Mg2AsN3 (space group Cmc21), neutral N vacancy by DFT (r2SCAN) → change of the net moment by a vacancy 1 μB
orthorhombic Mo3Lu2O12, neutral vacant molybdenum site by DFT (r2SCAN) → change of the net moment by a vacancy 2 μB
Cd2TeS (space group #26), neutral vacant cadmium site by r²SCAN+rVV10 → change of the net moment by a vacancy 0.00 μB
rhombohedral perovskite NiLaO3, neutral vacant oxygen site by DFT (r2SCAN) → change of the net moment by a vacancy 2 μB
Ca7Ge3N2 (space group I4/mmm), neutral N vacancy by DFT (r2SCAN) → change of the net moment by a vacancy 0.44 μB
Al7GaO12 (space group #148), neutral vacant oxygen site by hybrid DFT (HSE06) → change of the net moment by a vacancy 0.00 μB
Na2Au3Ga5 (space group Cmc21), neutral Na vacancy by DFT (r2SCAN) → change of the net moment by a vacancy 0.00 μB
CaVSi2O6 (space group C2/c), neutral O vacancy by r²SCAN+U → change of the net moment by a vacancy 0.00 μB
ZnMg3Se4 (space group #215), neutral vacant selenium site by DFT (r2SCAN) → change of the net moment by a vacancy 0.00 μB
Ga3Pt2 (space group #164), neutral vacant gallium site by DFT (r2SCAN) → change of the net moment by a vacancy 0.00 μB
TaZr3N4 (space group #187), neutral vacant nitrogen site by DFT (r2SCAN) → change of the net moment by a vacancy 0.00 μB
EuNiN (space group Pnma), neutral N vacancy by DFT (r2SCAN) → change of the net moment by a vacancy 0.98 μB